- Cu3Sn [P63/mmc], Ge substituting for Cu, 1 in 18: r2SCAN meta-GGA lattice constant a 5.620 Å, lattice constant c 4.223 Å, mean distance from the doped site to its 12 nearest neighbours 2.790 Å, change in volume per atom 2.855 %
- (100) Al1 Ga1 Pt2 Sr1 surface [No. 119], 4.2 Å slab: HSE06 hybrid DFT (remark: doubtful: it includes the strain energy of another functional's geometry) surface energy 1.09 J/m2
- FeAgCuO4 [Imma], neutral Cu vacancy, 28-atom cell: DFT (PBEsol) mean outward shift of the defect site's first shell of neighbours 0.323 Å, largest shift of a host atom 0.413 Å
- Co1 Mn2 Zn1, (110)-oriented film, film thickness ~8 Å: HSE12s calculated band gap 0.00 eV